Simulation summary

the gas-phase reaction Ti(NHtBu)4 → Ti(NH2)(NHtBu)3 + Me2C=CH2 by ωB97M(2)//PBE0-D3(BJ) (remark: not checked against measurements) -> reaction enthalpy at 298 K 71.2 kJ/mol
gas-phase reaction SiCl3(NHMe) → SiHCl3 + HN=CH2 by ωB97M-V//PBE0-D3(BJ) (remark: not checked against measurements) -> reaction enthalpy at 298 K 183.9 kJ/mol, Gibbs energy of reaction at 298 K and 1 bar 140 kJ/mol, Gibbs energy of reaction at 500 K and 1 bar 109 kJ/mol, Gibbs energy of reaction at 700 K and 1 bar 79 kJ/mol
the gas-phase reaction cyclo[C(CH(CH3)2)CH2CH2C(CH3)CHCH] → cyclo[C(CH(CH3)2)CHCH2C(CH3)CHCH] + H by ωB97M-V//PBE0-D3(BJ) (remark: not checked against measurements) -> reaction enthalpy at 298 K 315.5 kJ/mol
gas-phase reaction between SiBr₄ and atomic H yielding SiBr₃ and HBr by abstraction by CCSD(T)//ωB97X-D3(BJ) -> reaction enthalpy at 298 K 6.0 kJ/mol
gas-phase reaction BH2(iPr) → BH + C3H8 by ωB97M-V//PBE0-D3(BJ) (remark: not checked against measurements) -> reaction enthalpy at 298 K 350.4 kJ/mol, Gibbs energy of reaction at 298 K and 1 bar 311 kJ/mol, Gibbs energy of reaction at 500 K and 1 bar 284 kJ/mol, Gibbs energy of reaction at 700 K and 1 bar 258 kJ/mol
gas-phase reaction SiH(CH₃)₃ + HI → SiHI(CH₃)₂ + CH₄ by ωB97M-V//ωB97X-D3(BJ) -> reaction enthalpy at 298 K -91.0 kJ/mol, Gibbs energy of reaction at 100 °C and 1 bar -92.2 kJ/mol, Gibbs energy of reaction at 200 °C and 1 bar -92.3 kJ/mol, Gibbs energy of reaction at 300 °C and 1 bar -92.2 kJ/mol, Gibbs energy of reaction at 400 °C and 1 bar -91.9 kJ/mol
gas-phase reaction Si(vinyl)Cl3 → SiHCl3 + C2H2 by CCSD(T)//PBE0-D3(BJ) (remark: not checked against measurements) -> reaction enthalpy at 298 K 184.4 kJ/mol
the gas-phase ligand exchange MoI4 + BH3 → MoHI3 + BH2I by PBE0-D3(BJ)//ωB97X-D3(BJ) (remark: not checked against measurements) -> reaction enthalpy at 298 K 54.5 kJ/mol
the gas-phase reaction Al(N(CH3)2)2(hfac) → AlH(N(CH3)2)(hfac) + CH3NCH2, hfac: hexafluoroacetylacetonate by CCSD(T)//PBE0-D3(BJ) (remark: not checked against measurements) -> reaction enthalpy at 298 K 164.4 kJ/mol
the gas-phase reaction SiCl2(CH3)2 → SiCl2CH3 + CH3 by ωB97M(2)//PBE0-D3(BJ) (remark: not checked against measurements) -> reaction enthalpy at 298 K 398.4 kJ/mol
the gas-phase reaction SiH3(iBu) → SiH4 + Me2C=CH2 by ωB97M-V//PBE0-D3(BJ) (remark: not checked against measurements) -> reaction enthalpy at 298 K 102.6 kJ/mol, Gibbs energy of reaction at 298 K and 1 bar 62 kJ/mol, Gibbs energy of reaction at 500 K and 1 bar 34 kJ/mol, Gibbs energy of reaction at 700 K and 1 bar 6 kJ/mol
gas-phase reaction SbBr3 + H2O → SbBr2(OH) + HBr by r²SCAN-D4//PBE0-D3(BJ) (remark: not checked against measurements) -> reaction enthalpy at 298 K 50.7 kJ/mol
gas-phase ligand exchange between VOCl₃ and Zn(C₂H₅)₂ to form VO(C₂H₅)Cl₂ and Zn(C₂H₅)Cl by r²SCAN-D4//ωB97X-D3(BJ) (remark: not checked against measurements) -> reaction enthalpy at 298 K -49.0 kJ/mol
gas-phase reaction Ga(OEt) → Ga(OH) + C2H4 by PBE0-D3(BJ) (remark: not checked against measurements) -> reaction enthalpy at 298 K 66.2 kJ/mol, reaction entropy at 298 K and 1 bar 143 J/(mol K)
gas-phase reaction Al(CH3CH(CH3)O)(CH3)2 + SiCl(OSiH3)3 → Al(CH3)2Cl + Si(OSiH3)3(OCH(CH3)2), second reactant: a molecular model of a chloride; surface modeled: silica by PBE0-D3(BJ)//ωB97X-D3(BJ) (remark: not checked against measurements) -> reaction enthalpy at 298 K -49.6 kJ/mol
gas-phase reaction Hf(CH3CH(CH3)O)4 + SiH3OH → Hf(CH3CH(CH3)O)3(OSiH3) + CH3CH(CH3)OH, second reactant: a molecular model of a lone silanol, in its smallest model; surface modeled: silica by PBE0-D3(BJ)//ωB97X-D3(BJ) (remark: not checked against measurements) -> reaction enthalpy at 298 K -23.8 kJ/mol